{"formula": "clean W(110) compared with amorphous SiO2 with an OH density of 4.1 nm⁻²", "case": "initial uptake of (cyclopentadienyl)tris(dimethylamido)hafnium after the inhibitor hexafluoroacetylacetone (enol) (100 Pa; a full layer wherever it stays), 10 Pa precursor partial pressure", "xc": "transition-state theory on r2SCAN+rVV10 (no better than guessing on published processes)", "remark": "this method missed its lab check on sticking probabilities; first steps on ideal surfaces, not a film's selectivity; one patch of a glass that a learned potential made; the slab has a lower form; this approach missed its lab check on selectivity; uptake on W(110) is rough", "log10 of the relative uptake rate on W(110) versus SiO2 at 150 °C": -3.1, "log10 of the relative uptake rate on W(110) versus SiO2 at 250 °C": -4.6, "log10 of the relative uptake rate on W(110) versus SiO2 at 350 °C": -5.6}